Computed values

* WP2 [C2/m], +2.25% shear strain between [010] and [001]: PBEsol DOS within ~0.2 eV of E_F 0.268 states/eV per atom, E_strained − E_unstrained 1.865 meV per atom, τ_shear 1.828 GPa
* HfVSe4 [Cmmm]: PBEsol formation energy -0.82 eV/atom